rMS-RPBEl gives Si₄GePt₃ (R3, rhombohedral) a formation energy from the elements of -0.2 eV/atom.